## AgZn$_{4}$ (space group Immm, No. 71)
r²SCAN results
resistivity times mean free path along worst axis: 11.5 ×10⁻¹⁶ Ω m²

## CaAgGa2Al (space group I-4m2)
r²SCAN results
resistivity times mean free path along worst axis: 14.4 ×10⁻¹⁶ Ω m²

## Nb2V4Sn3C3 (space group C2/c)
r²SCAN results
resistivity times mean free path along worst axis: 50.6 ×10⁻¹⁶ Ω m²

## Sc$_{3}$Ru$_{3}$Ge$_{2}$B (space group P-62m, No. 189)
r²SCAN results
resistivity times mean free path along worst axis: 43.3 ×10⁻¹⁶ Ω m²

## Sc2Co2Sn (space group Cmmm)
r²SCAN results
resistivity times mean free path along worst axis: 40.4 ×10⁻¹⁶ Ω m²
spin polarisation of current: 35 %

## Sr$_{3}$Au$_{2}$Sn (space group P4/mmm, No. 123)
r²SCAN results
resistivity times mean free path along worst axis: 30.2 ×10⁻¹⁶ Ω m²

## Ca$_{5}$Mg$_{4}$ (space group I4/mmm, No. 139)
r²SCAN results
resistivity times mean free path along worst axis: 23.7 ×10⁻¹⁶ Ω m²

## TaRu$_{4}$Ga$_{3}$ (space group I4/mmm, No. 139)
r²SCAN results
resistivity times mean free path along worst axis: 13.1 ×10⁻¹⁶ Ω m²

## BaLaS2 (space group R-3m)
r2SCAN+rVV10 results
resistivity times mean free path along worst axis: 21.1 ×10⁻¹⁶ Ω m²

## Ti$_{4}$GaC$_{2}$P (space group P-6m2, No. 187)
r²SCAN results
resistivity times mean free path along worst axis: 25.0 ×10⁻¹⁶ Ω m²

## Ca$_{2}$CuZn$_{3}$Ga$_{4}$ (space group P-4m2, No. 115)
r²SCAN results
resistivity times mean free path along worst axis: 14.4 ×10⁻¹⁶ Ω m²

## ZrPdGe (space group Pnma, No. 62)
r²SCAN results
resistivity times mean free path along worst axis: 239 ×10⁻¹⁶ Ω m²

## SrCu$_{6}$Al (space group Immm, No. 71)
r²SCAN results
resistivity times mean free path along worst axis: 19.8 ×10⁻¹⁶ Ω m²

## WMo$_{14}$Cr (space group P4/mmm, No. 123)
r²SCAN results
resistivity times mean free path along worst axis: 10.9 ×10⁻¹⁶ Ω m²
spin polarisation of current: -35 %

## Ba$_{3}$TlBr (space group P2$_{1}$/m, No. 11)
r2SCAN+rVV10 results
resistivity times mean free path along worst axis: 142 ×10⁻¹⁶ Ω m²
spin polarisation of current: 21 %

## NbVWMo$_{2}$ (space group P2$_{1}$/m, No. 11)
r²SCAN results
resistivity times mean free path along worst axis: 9.83 ×10⁻¹⁶ Ω m²

## Sr$_{2}$Ni$_{3}$CuSi$_{2}$ (space group P3m1, No. 156)
r²SCAN results
resistivity times mean free path along worst axis: 366 ×10⁻¹⁶ Ω m²

## CaLa$_{4}$S$_{5}$ (space group I4/m, No. 87)
r2SCAN+rVV10 results
resistivity times mean free path along worst axis: 20.4 ×10⁻¹⁶ Ω m²

## Zr$_{5}$CuIn$_{4}$ (space group P4/mmm, No. 123)
r²SCAN results
resistivity times mean free path along worst axis: 50.0 ×10⁻¹⁶ Ω m²

## Sc$_{4}$ZrRu (space group P4/mmm, No. 123)
r²SCAN results
resistivity times mean free path along worst axis: 27.7 ×10⁻¹⁶ Ω m²

## Au$_{3}$ZnGa (space group P2$_{1}$/m, No. 11)
r²SCAN results
resistivity times mean free path along worst axis: 17.0 ×10⁻¹⁶ Ω m²

## Ca$_{2}$PdPt$_{3}$Si$_{4}$ (space group P-4m2, No. 115)
r²SCAN results
resistivity times mean free path along worst axis: 58.1 ×10⁻¹⁶ Ω m²

## AcThPt2 (space group R-3m)
r²SCAN results
resistivity times mean free path along worst axis: 18.5 ×10⁻¹⁶ Ω m²

## Y$_{2}$Pt$_{4}$In$_{3}$Ge (space group P-4m2, No. 115)
r²SCAN results
resistivity times mean free path along worst axis: 65.9 ×10⁻¹⁶ Ω m²

## La4MgZn2Al (space group R-3m)
r²SCAN results
resistivity times mean free path along worst axis: 19.5 ×10⁻¹⁶ Ω m²

## Ca2CuAu6 (space group P-3m1)
r²SCAN results
resistivity times mean free path along worst axis: 17.9 ×10⁻¹⁶ Ω m²

## Ca2RhSn8 (space group P4/mmm)
r²SCAN results
resistivity times mean free path along worst axis: 43.3 ×10⁻¹⁶ Ω m²

## Sr$_{2}$Ga (space group C2/m, No. 12)
r2SCAN+rVV10 results
resistivity times mean free path along worst axis: 78.6 ×10⁻¹⁶ Ω m²

## ordered Ba$_{0.5}$Ca$_{0.5}$Ag$_{2}$In (space group R-3m, No. 166)
r²SCAN results
resistivity times mean free path along worst axis: 32.2 ×10⁻¹⁶ Ω m²

## BaAl$_{2}$Si$_{2}$ (space group I4/mmm, No. 139)
r²SCAN results
resistivity times mean free path along worst axis: 41.4 ×10⁻¹⁶ Ω m²

## Au8Zn2Si (space group Immm)
r²SCAN results
resistivity times mean free path along worst axis: 14.2 ×10⁻¹⁶ Ω m²

## Y$_{8}$IrCu$_{2}$ (space group C2/m, No. 12)
r²SCAN results
resistivity times mean free path along worst axis: 38.8 ×10⁻¹⁶ Ω m²
spin polarisation of current: 13 %